Computed values

Compound, Case, Functional, Remark, Result
amorphous In-Zn-O with In:Zn = 2:1, "O atom (neighbours Zn at 2.02 Å (which has 4 O), In at 2.10 Å (5 O), In at 2.14 Å (4 O), In at 2.19 Å (6 O)), defect-free, quenched sample 6, 1 eV broadening, energy scale calibrated to ZnO's measured peak", LAK with a full core hole on r2SCAN geometries, not checked against measurements; a learned potential made the glass, maximum cross-section σ_max of the 1st of 2 O K-edge absorption peaks 1.00 Mb; cross section at the 2nd of 2 maxima in the O K-edge NEXAFS 0.89 Mb
amorphous Ga-Zn-O with Ga:Zn = 2:1, "O atom (neighbours Ga at 1.85 Å (which has 5 O), Zn at 1.88 Å (4 O), Zn at 1.95 Å (4 O)), defect-free, quenched sample 7, 1 eV broadening, energy scale calibrated to ZnO's measured peak", LAK with a full core hole on r2SCAN geometries, not checked against measurements; a learned potential made the glass, "maximum cross-section σ_max of the 1st of 4 O K-edge absorption peaks 1.12 Mb; cross section at the 2nd of 4 maxima in the O K-edge NEXAFS 0.88 Mb; σ_peak (O K-edge XAS, peak 3 of 4) 0.54 Mb; σ_peak (O K-edge, peak 4 of 4) 0.40 Mb"
amorphous InGaZnO4 of low density (5.24 g/cm³), "O atom (neighbours Ga at 1.81 Å (which has 4 O), Zn at 1.93 Å (4 O), Zn at 1.95 Å (4 O)), defect-free, quenched sample 5, 1 eV broadening, energy scale calibrated to ZnO's measured peak", LAK with a full core hole on r2SCAN geometries, not checked against measurements; a learned potential made the glass, "maximum cross-section σ_max of the 1st of 3 O K-edge absorption peaks 0.80 Mb; cross section at the 2nd of 3 maxima in the O K-edge NEXAFS 0.91 Mb; σ_peak (O K-edge XAS, peak 3 of 3) 0.88 Mb"
Ga2O3 (amorphous), "O atom (neighbours Ga at 1.79 Å (which has 4 O), Ga at 1.88 Å (5 O), Ga at 1.99 Å (5 O); 1.44 Å from the defect) at an O vacancy (charge +2; the missing O was bonded to 3 Ga; nearest metals Ga at 1.6 Å, Ga at 2.1 Å, Ga at 2.2 Å, Ga at 3.1 Å and Ga at 3.3 Å), 1 eV broadening, energy scale calibrated to ZnO's measured peak", LAK with a full core hole on r2SCAN geometries, not checked against measurements; a learned potential made the glass; includes a lasting rearrangement of the glass, "maximum cross-section σ_max of the 1st of 3 O K-edge absorption peaks 1.47 Mb; cross section at the 2nd of 3 maxima in the O K-edge NEXAFS 0.60 Mb; σ_peak (O K-edge XAS, peak 3 of 3) 0.47 Mb"